Relaxed structures from a DFT study of Hf on Al's site next to Si on Al's site in Al2O3 (R-3c)

They can include metastable forms, forms that only their symmetry keeps from distorting, and reference structures, such as a clean host or a free molecule. Many lattices were held, and may come from another functional. Learned potentials proposed many of the starting structures, and made any amorphous part.

A supercell with the defect (30 Al, 1 Hf, 48 O and 1 Si atoms), relaxed in r2SCAN:
80
Lattice="4.7596 8.2438 0 9.5191 0 0 4.7596 -2.7479 -8.6642" pbc="T T T"
Hf 7.138 -1.373 -8.492
Al 9.631 0.081 -8.469
Al 14.151 0.059 -8.469
Al 11.911 3.984 -8.469
Al 16.657 4.122 -8.431
O 5.271 -1.401 -7.714
O 8.046 0.257 -7.714
O 12.856 5.268 -7.712
O 10.406 -1.362 -7.561
O 12.548 -0.099 -7.584
O 10.294 1.549 -7.583
O 15.013 1.453 -7.562
O 12.848 2.674 -7.584
O 8.094 2.824 -7.568
O 15.054 3.943 -7.567
O 10.273 4.034 -7.56
O 17.302 5.602 -7.568
Al 7.176 1.452 -6.754
Al 14.325 5.425 -6.753
Al 9.432 5.491 -6.754
Al 11.897 1.374 -6.715
Al 11.87 -1.356 -6.262
Al 14.276 2.716 -6.261
Al 9.547 2.763 -6.261
Si 7.138 -1.374 -5.975
O 4.006 -1.488 -5.39
O 11.154 0.12 -5.399
O 8.607 1.397 -5.389
O 13.357 1.357 -5.398
O 6.419 2.612 -5.418
O 11.184 2.644 -5.398
O 13.563 4.213 -5.389
O 8.805 4.254 -5.418
O 15.711 5.5 -5.418
O 8.737 -1.483 -5.348
O 6.433 0.064 -5.348
O 11.006 5.541 -5.347
Al 7.138 4.122 -4.585
Al 4.731 -0.006 -4.533
Al 9.527 0.027 -4.533
Al 11.917 4.101 -4.532
Al 7.154 1.393 -4.062
Al 11.898 1.374 -4.068
Al 9.493 5.501 -4.062
Al 14.286 5.472 -4.062
O 5.497 1.261 -3.261
O 7.878 2.885 -3.271
O 5.695 4.1 -3.272
O 10.436 4.132 -3.262
O 7.84 5.383 -3.271
O 15 6.975 -3.262
O 3.298 0.007 -3.235
O 8.059 -0.002 -3.248
O 10.253 1.261 -3.234
O 12.621 2.856 -3.234
O 12.626 5.386 -3.247
O 10.248 6.983 -3.248
Al 4.766 2.74 -2.41
Al 9.521 2.759 -2.41
Al 7.128 6.868 -2.41
Al 11.898 6.87 -2.394
Al 7.138 4.122 -1.951
Al 4.748 -0.006 -1.904
Al 9.518 0.012 -1.903
Al 11.909 4.116 -1.903
O 8.709 1.508 -1.166
O 4.09 4.068 -1.165
O 8.618 6.79 -1.165
O 1.627 -0.215 -1.091
O 6.396 -0.13 -1.08
O 4.129 1.516 -1.092
O 6.253 2.76 -1.093
O 10.899 2.819 -1.093
O 8.761 4.036 -1.094
O 6.401 5.57 -1.093
O 11.191 5.604 -1.079
O 13.349 6.891 -1.079
Al 7.12 1.354 -0.248
Al 4.75 5.522 -0.247
Al 9.545 5.491 -0.247

A supercell with the defect (30 Al, 1 Hf, 48 O and 1 Si atoms), relaxed in HSE06:
80
Lattice="4.7596 8.2438 0 9.5191 0 0 4.7596 -2.7479 -8.6642" pbc="T T T"
Hf 7.138 -1.373 -8.492
Al 9.632 0.082 -8.468
Al 14.149 0.059 -8.468
Al 11.911 3.983 -8.467
Al 16.657 4.122 -8.431
O 5.275 -1.402 -7.717
O 8.043 0.254 -7.716
O 12.854 5.272 -7.715
O 10.406 -1.363 -7.561
O 12.548 -0.1 -7.583
O 10.295 1.55 -7.583
O 15.013 1.453 -7.561
O 12.849 2.674 -7.583
O 8.095 2.824 -7.569
O 15.054 3.942 -7.568
O 10.272 4.034 -7.56
O 17.302 5.602 -7.569
Al 7.178 1.452 -6.756
Al 14.324 5.423 -6.756
Al 9.431 5.493 -6.756
Al 11.897 1.374 -6.715
Al 11.869 -1.356 -6.261
Al 14.276 2.715 -6.26
Al 9.548 2.764 -6.26
Si 7.139 -1.374 -5.975
O 4.006 -1.489 -5.391
O 11.154 0.12 -5.399
O 8.608 1.397 -5.39
O 13.357 1.356 -5.398
O 6.421 2.611 -5.419
O 11.185 2.644 -5.398
O 13.564 4.213 -5.389
O 8.806 4.255 -5.419
O 15.71 5.5 -5.418
O 8.734 -1.483 -5.348
O 6.435 0.062 -5.347
O 11.008 5.543 -5.346
Al 7.138 4.122 -4.586
Al 4.731 -0.006 -4.533
Al 9.526 0.027 -4.533
Al 11.917 4.102 -4.533
Al 7.155 1.393 -4.061
Al 11.898 1.374 -4.067
Al 9.494 5.501 -4.061
Al 14.286 5.472 -4.061
O 5.497 1.261 -3.261
O 7.878 2.886 -3.272
O 5.696 4.099 -3.272
O 10.436 4.132 -3.262
O 7.839 5.383 -3.271
O 14.999 6.975 -3.261
O 3.298 0.007 -3.235
O 8.059 -0.001 -3.248
O 10.253 1.261 -3.234
O 12.621 2.856 -3.234
O 12.626 5.385 -3.246
O 10.247 6.983 -3.247
Al 4.765 2.739 -2.411
Al 9.522 2.759 -2.411
Al 7.127 6.868 -2.411
Al 11.897 6.87 -2.396
Al 4.748 -0.006 -1.902
Al 9.518 0.013 -1.901
Al 7.138 4.122 -1.95
Al 11.909 4.116 -1.901
O 8.708 1.508 -1.167
O 4.09 4.068 -1.166
O 8.617 6.789 -1.166
O 1.627 -0.214 -1.09
O 6.395 -0.13 -1.079
O 4.128 1.516 -1.092
O 6.253 2.76 -1.092
O 10.9 2.818 -1.093
O 8.761 4.035 -1.093
O 6.402 5.571 -1.093
O 11.191 5.604 -1.08
O 13.348 6.892 -1.079
Al 7.119 1.354 -0.249
Al 4.75 5.523 -0.248
Al 9.545 5.491 -0.248

A supercell with the defect (30 Al, 1 Hf, 48 O and 1 Si atoms), relaxed in PBEsol:
80
Lattice="4.7596 8.2438 0 9.5191 0 0 4.7596 -2.7479 -8.6642" pbc="T T T"
Hf 7.138 -1.373 -8.511
Al 9.632 0.079 -8.468
Al 14.152 0.061 -8.469
Al 11.908 3.984 -8.467
Al 16.657 4.122 -8.427
O 5.278 -1.403 -7.715
O 8.041 0.251 -7.714
O 12.853 5.275 -7.712
O 10.409 -1.361 -7.562
O 12.549 -0.1 -7.584
O 10.293 1.549 -7.584
O 15.01 1.455 -7.562
O 12.849 2.675 -7.584
O 8.093 2.821 -7.565
O 15.052 3.945 -7.563
O 10.272 4.031 -7.561
O 17.306 5.603 -7.565
Al 7.17 1.446 -6.749
Al 11.897 1.374 -6.715
Al 14.324 5.433 -6.748
Al 9.44 5.488 -6.749
Al 11.875 -1.357 -6.259
Al 14.274 2.719 -6.258
Al 9.545 2.76 -6.258
Si 7.139 -1.374 -6
O 4.008 -1.49 -5.389
O 8.745 -1.488 -5.355
O 6.433 0.073 -5.354
O 11.156 0.12 -5.398
O 8.606 1.395 -5.388
O 13.355 1.358 -5.397
O 6.418 2.611 -5.416
O 11.184 2.642 -5.398
O 13.564 4.215 -5.387
O 8.806 4.252 -5.416
O 10.999 5.536 -5.353
O 15.712 5.502 -5.415
Al 7.138 4.122 -4.59
Al 4.733 -0.005 -4.537
Al 9.526 0.025 -4.537
Al 11.916 4.103 -4.536
Al 7.154 1.392 -4.059
Al 11.898 1.374 -4.066
Al 9.494 5.501 -4.059
Al 14.285 5.472 -4.058
O 5.495 1.259 -3.259
O 7.878 2.887 -3.273
O 5.696 4.099 -3.272
O 10.439 4.132 -3.26
O 7.838 5.382 -3.272
O 14.997 6.978 -3.259
O 3.298 0.006 -3.233
O 8.059 -0.003 -3.249
O 10.252 1.26 -3.233
O 12.62 2.857 -3.233
O 12.624 5.385 -3.248
O 10.248 6.985 -3.248
Al 4.766 2.74 -2.414
Al 9.52 2.76 -2.414
Al 7.127 6.867 -2.413
Al 11.897 6.87 -2.397
Al 7.138 4.122 -1.951
Al 4.747 -0.007 -1.901
Al 9.518 0.014 -1.901
Al 11.91 4.115 -1.901
O 8.708 1.511 -1.168
O 4.092 4.066 -1.166
O 8.615 6.788 -1.166
O 1.63 -0.212 -1.088
O 6.395 -0.131 -1.077
O 4.124 1.518 -1.091
O 6.253 2.757 -1.095
O 10.9 2.814 -1.092
O 8.763 4.037 -1.097
O 6.399 5.572 -1.096
O 11.192 5.605 -1.078
O 13.347 6.892 -1.077
Al 7.121 1.353 -0.247
Al 4.748 5.522 -0.246
Al 9.545 5.492 -0.247

A supercell with the defect (30 Al, 1 Hf, 48 O and 1 Si atoms), relaxed in RPBE:
80
Lattice="4.7596 8.2438 0 9.5191 0 0 4.7596 -2.7479 -8.6642" pbc="T T T"
Hf 7.138 -1.373 -8.508
Al 9.635 0.079 -8.467
Al 14.15 0.063 -8.467
Al 11.907 3.981 -8.466
Al 16.657 4.122 -8.427
O 5.273 -1.396 -7.705
O 8.049 0.253 -7.704
O 12.85 5.267 -7.703
O 10.403 -1.362 -7.561
O 12.548 -0.097 -7.584
O 10.297 1.548 -7.583
O 15.014 1.45 -7.562
O 12.846 2.673 -7.583
O 8.09 2.822 -7.564
O 15.055 3.948 -7.563
O 10.274 4.036 -7.56
O 17.307 5.599 -7.564
Al 7.17 1.446 -6.748
Al 11.897 1.374 -6.713
Al 14.323 5.433 -6.747
Al 9.441 5.489 -6.748
Al 11.875 -1.357 -6.259
Al 14.275 2.719 -6.258
Al 9.545 2.76 -6.258
Si 7.139 -1.374 -6.004
O 4.004 -1.486 -5.387
O 8.744 -1.484 -5.361
O 6.431 0.069 -5.36
O 11.153 0.117 -5.398
O 8.611 1.397 -5.386
O 13.36 1.357 -5.398
O 6.416 2.615 -5.416
O 11.183 2.646 -5.398
O 8.804 4.249 -5.416
O 13.562 4.21 -5.386
O 11.003 5.535 -5.359
O 15.716 5.501 -5.415
Al 7.138 4.122 -4.59
Al 4.734 -0.006 -4.538
Al 9.525 0.025 -4.538
Al 11.916 4.104 -4.538
Al 7.156 1.393 -4.059
Al 11.898 1.374 -4.066
Al 9.493 5.502 -4.059
Al 14.286 5.471 -4.059
O 5.499 1.261 -3.261
O 7.881 2.884 -3.272
O 5.693 4.097 -3.272
O 10.435 4.134 -3.262
O 7.839 5.386 -3.272
O 14.998 6.973 -3.261
O 3.295 0.007 -3.233
O 8.055 -0.003 -3.25
O 10.255 1.264 -3.232
O 12.622 2.853 -3.233
O 12.626 5.39 -3.249
O 10.25 6.981 -3.249
Al 4.767 2.739 -2.414
Al 9.521 2.76 -2.414
Al 7.126 6.867 -2.414
Al 11.898 6.87 -2.397
Al 7.138 4.122 -1.951
Al 4.747 -0.008 -1.903
Al 9.517 0.014 -1.902
Al 11.911 4.116 -1.902
O 8.707 1.507 -1.167
O 4.089 4.069 -1.165
O 8.619 6.79 -1.165
O 1.626 -0.21 -1.091
O 6.393 -0.128 -1.078
O 4.126 1.514 -1.093
O 6.258 2.757 -1.095
O 10.904 2.817 -1.094
O 8.762 4.041 -1.096
O 6.396 5.568 -1.096
O 11.191 5.601 -1.078
O 13.351 6.892 -1.078
Al 7.121 1.352 -0.246
Al 4.747 5.523 -0.246
Al 9.546 5.493 -0.246
